{"compound": "tetragonal Ti2N", "space_group": "P42/mnm, No. 136", "system": "Bi impurity, chemical-potential range limited by precipitation of the pure elements or by vacancies forming spontaneously, without other compounds as competing phases", "method": "optB86b-vdW on r2SCAN geometries", "remark": "the same calculation in r2SCAN missed its lab check; this route is in doubt", "equilibrium activation energy Q for diffusion via Ti vacancies in the Ti-rich limit, measured from its lowest-energy site [eV]": 4.00, "activation energy for Ti-vacancy-mediated diffusion at equilibrium under N-rich conditions, referenced to the most stable site [eV]": 1.83}
{"compound": "hexagonal Ti5Si3", "space_group": "P63/mcm, No. 193", "system": "Ir impurity, chemical-potential range limited by precipitation of the pure elements or by vacancies forming spontaneously, without other compounds as competing phases", "method": "optB86b-vdW on r2SCAN geometries", "remark": "the same calculation in r2SCAN missed its lab check", "equilibrium activation energy Q for diffusion via Ti vacancies in the Ti-rich limit, measured from its lowest-energy site [eV]": 6.77, "activation energy for Ti-vacancy-mediated diffusion at equilibrium under Si-rich conditions, referenced to the most stable site [eV]": 4.20}